Simulation summary

Calculations on SrCo3Mn4O12 [Im-3] with PBE+U yield a ΔE_f of -1.83 eV per atom.
Calculations on L21 Fe2CoGa [Fm-3m] with PET-OMat-S (machine-learned potential) yield a ΔE_f of -0.04 eV per atom.